Simulation summary

crystal; case; theory; remark; result
amorphous Si3N4 with 4.3 NH2 and 4.3 NH per nm²; reaction aniline → NHPh* + H* (by N-H scission, opening one of the surface's Si-N bonds), 1.16 nm² cell; HSE06-D3(BJ)//r²SCAN+rVV10; "r2SCAN+rVV10 missed its lab check on barriers; its edge-sharing tetrahedra may be unusually reactive; one patch of a glass that a learned potential made; the adsorbed and transition states count from slightly different forms of the surface; the slab has a lower form"; reaction barrier from the adsorbed state 1.59 eV
amorphous Al₂O₃ with 7.2×10¹⁴ OH/cm²; reaction SiH3Me → SiH2Me* + H* (SiH3Me = methylsilane), 1.11 nm² supercell, gas pressure 10 Pa; transition-state theory on optB88-vdW//r²SCAN+rVV10; "r2SCAN+rVV10 missed its lab check on sticking probabilities; includes a surface proton's move; one patch of a glass that a learned potential made; the product can fall back, so it assumes a further step that takes 1 s; the slab has a lower form; with estimated vibrations"; "log10 of the net turnover frequency in s⁻¹ at 150 °C, neglecting competing reactions -17.5; log10 of the net turnover frequency in s⁻¹ at 250 °C, neglecting competing reactions -16.9; log10 of the net turnover frequency in s⁻¹ at 350 °C, neglecting competing reactions -16.5; log10 of the net turnover frequency in s⁻¹ at 450 °C, neglecting competing reactions -16.2"